According to r2SCAN+rVV10, Bi3InAg2 (space group Amm2, No. 38) has a theoretical energy band gap of 0.0 eV.
At the MACE-MPA-0 (machine-learned potential) level, RuTa5 (space group Cmmm, No. 65) shows a minimum optical phonon frequency ω_min at the Γ point (imaginary modes negative) of 84.74 1/cm.
According to TASK, Bi2CuNaO2Se2 (space group P-4m2, No. 115) has an effective mass of electrons of 0.30 m₀.
At the GGA-PBEsol level, CdHg3Te4 (space group R3m) shows a C44 of 12.08 GPa, a Poisson's ratio from the Hill-averaged bulk and shear moduli of 0.350, a longitudinal wave speed c_L in a polycrystal of 2.863 km s⁻¹, a v_t (polycrystal) of 1.376 km s⁻¹ and an elastic Debye temperature θ_D of 141.4 K.
According to HSE06 hybrid DFT, Pt3RuSr2Si4 (space group P-4m2, No. 115) has a C33 of 163.6 GPa, a C44 of 69.87 GPa, a Poisson's ratio from the Hill-averaged bulk and shear moduli of 0.283, a longitudinal wave speed c_L in a polycrystal of 4.827 km s⁻¹, a v_t (polycrystal) of 2.655 km s⁻¹ and an elastic Debye temperature θ_D of 336.8 K.
At the GGA-PBEsol level, AlSc2N3 (space group Cmc21, No. 36) shows a bulk modulus B of 170 GPa.
At the PBE0 level, HgZnSSe (space group R3m) (+3% biaxial strain in the (0001) plane) shows a theoretical energy band gap of 1.5 eV.
At the M06-SX level, Mg3Pb3SSe5 (space group P3m1, No. 156) shows a theoretical minimum direct energy gap of 1.556 eV.
According to Stillinger-Weber (force field), elemental silicon (space group C2/m, No. 12) has a minimum optical phonon frequency ω_min at the Γ point (imaginary modes negative) of 116.0 1/cm.
According to PET-OMat-S (machine-learned potential), μ-Co6Nb7 (+1% uniaxial strain along [11-20]) has a mean atomic volume of 15 Å³ per atom.
At the r2SCAN meta-GGA level, Cu2Y2Cd (space group P4/mbm, No. 127) (on the lattice of MgY2Cu2) shows a DOS within ~0.2 eV of E_F of 0.885 states/eV per atom.
At the PET-MAD-S 1.6 (machine-learned potential) level, Zn3Pb2STe4 (space group R3m, No. 160) (remark: without LO-TO splitting) shows a highest optical phonon frequency at Γ of 250 1/cm.